Calculated properties

## ordered Sc₃.₅In₁.₅N (#139)
r²SCAN results
bulk elastic modulus: 93 GPa

## Ge₃Te₂I₂ (#166)
r2SCAN+rVV10 results
bulk elastic modulus: 29 GPa

## ferrous oxide (#15)
r2SCAN+U results
bulk elastic modulus: 165 GPa
measured: FeO (Fm-3m): bulk modulus = 155 GPa (298 K)

## LiHf2H6 (I4/mmm)
r²SCAN results
bulk elastic modulus: 85 GPa

## FeCo₃ (#225)
r²SCAN results
bulk elastic modulus: 204 GPa

## Mn₂ZnN (#63)
r²SCAN results
bulk elastic modulus: 101 GPa

## Ca₂NiSi (#160)
r²SCAN results
bulk elastic modulus: 32 GPa

## SrCa2MgSi2O8 (P-3)
r²SCAN results
bulk elastic modulus: 116 GPa

## antiperovskite Ca₃BiN
r²SCAN results
bulk elastic modulus: 59 GPa

## Ti₄Ta₂C₅ (#5), spin-unpolarized
r²SCAN results
bulk elastic modulus: 237 GPa

## Ba₅Ru₂O₁₀ (#194)
r²SCAN results
bulk elastic modulus: 89 GPa

## Zn₂Co₃O₈ (#186)
r²SCAN results
bulk elastic modulus: 180 GPa